With rev-vdW-DF2, we obtain for an antiparallel bilayer of WS2 on MoS2 sliding from AbA BaB to AbA CbC stacking (sites lettered from the bottom, anions in capitals, strained to a common lattice) (remark: not checked against measurements; this method probably binds layers somewhat too strongly) an interlayer Eb (AbA BaB) of 22.59 meV Å⁻², an energy barrier for sliding out of AbA BaB stacking of 23.25 meV per unit cell, a sliding energy barrier per unit area from AbA BaB stacking of 2.677 meV Å⁻² and an activation energy for interlayer sliding from AbA CbC stacking of 5.40 meV per unit cell.